crystal	case	theory	remark	monolayer thickness (top atom of the uncoated surface to top atom of the molecules, excluding H) [Å]
clean rutile TiO<sub>2</sub>(110)	ordered monolayer of the alcohol C4H10O (R-OH → RO* + H*, R = butyl, H* on a surface anion), 5.23 molecules/nm², 2 per cell	rev-vdW-DF2	this kind of calculation missed its lab check; sensitive to the slab's thickness; not every molecule is bonded to the surface; protons moved, so the layer isn't quite the equation's product	6.1
clean Ta(110)	ordered monolayer of the sulfonic acid C12H26O3S (R-SO3H → RSO3* + ½ H2, R = dodecyl), 3.72 molecules/nm², 2 per cell	rev-vdW-DF2	this kind of calculation missed its lab check	13.0